Calculated properties

monoclinic Cu3V4S8 in Cm, #8
functional: r2SCAN
logarithmic volume derivative of the magnetic moment: 0.49
B: 84.9 GPa